When Pd2Ni3Nb (space group No. 65) is calculated with r2SCAN, the absorption of a small sphere in water (400 to 700 nm) is 9.0 μm²/μm³ and the absorption of a small sphere in water (700 to 1350 nm) is 2.7 μm²/μm³. We ran r2SCAN on AlInLa6 (space group No. 123) and found that its field gradient Vzz (In) is 1.04 ×10²¹ V/m², its field gradient's asymmetry (In) is 0.00, its quadrupole coupling size (In) is 19.5 MHz, its highest NQR line (In) is 3.24 MHz, its field gradient Vzz (Al) is -0.21 ×10²¹ V/m² and its field gradient's asymmetry (Al) is 0.00.